Simulation summary

Q: What does HSE06 give for a C atom (bonded to 1 C at 1.65 Å and 3 Si at 1.91 to 1.95 Å; bonded to the added C; 5.5 Å into the 4H-SiC from the interface) at C on Si's site (charge 0; 6.8 Å into the 4H-SiC from the interface) in a stack of nitrided SiO2 on 4H-SiC(11-20) (remark: one small model of the interface)?
A: The carbon partial atomic charge (IAO scheme, ground state) is -0.76 e.